crystal, space group, case, method, mean electron mass [m_e]
GaYN2 (gallium yttrium nitride), P3m1, -, PBE, 0.18
Mg2CdZn5Se8 (magnesium cadmium zinc selenide), R3m, "(0001) biaxial strain, ε = -2%", PBE, 0.11